Simulation summary

rVV10 predicts that Ti4STe7 [P3m1] (on the lattice of Mo4STe7) has a lowest zone-center optical phonon frequency (negative if imaginary) of 13.22 cm^-1.
PET-OMat-S (machine-learned potential) gives Ga3AlN2P2 [P3m1] an elastic constant C44 of 48.46 GPa, a Poisson's ratio (Hill) of 0.265, an estimated Vickers hardness (empirical correlation) of 8.870 GPa, a longitudinal sound velocity vl (polycrystalline) of 6.543 km s⁻¹, a transverse acoustic velocity vT in polycrystalline form of 3.700 km s⁻¹ and a θD from elastic constants of 488.5 K.
DFT-r2SCAN predicts that cubic ordered Hf0.5Ti0.5Ru [Fm-3m, no. 225] has a volume of 15.7 Å3/atom.
DFT-PBEsol gives monoclinic ordered Cd0.5Zn0.5S [Cm, no. 8] an orientationally averaged electronic relative permittivity εr,∞ of 6.286 and a long-wavelength index of refraction (isotropic average) of 2.507.
DFT-HSE06 predicts that monoclinic Ba2La2O5 [C2/m, no. 12] has an electron effective mass of 0.76 m_e.
DFT-PBEsol gives cubic Zr2MoCu [Fm-3m, no. 225] an elastic constant C44 of 65.22 GPa, a Drude ħω_p (rms average over x, y and z) of 4.929 eV, a direction-averaged resistivity scaling figure of merit (ρ0λ) of 9.795 10⁻¹⁶ Ω m², a Poisson's ratio (Hill) of 0.336, a longitudinal sound velocity vl (polycrystalline) of 5.221 km s⁻¹ and a transverse acoustic velocity vT in polycrystalline form of 2.595 km s⁻¹.
DFT-PBEsol gives trigonal BaLuO6I [P312, no. 149] (biaxially strained by +1% in the (0001) plane) a calculated Eg of 2.13 eV.
DFT (LDA) predicts that rhombohedral NaScTiPbO6 [R3, no. 146] has an electron effective mass of 0.99 m_e.